{"formula": "NbVMoO8", "sg": "Cm", "xc": "r2SCAN", "average distance d_avg from Nb to the 5 nearest atoms [Å]": 1.949}